DFT results

* cubic InP (F-43m), S–N complex (SP–NP), charge +1, Cs symmetry, local vibrational mode: the 2nd highest of 3: r2SCAN mode kinetic energy fraction on the defect N 0.94, angle between ⟨110⟩ and the displacement of the defect N atom 0 degrees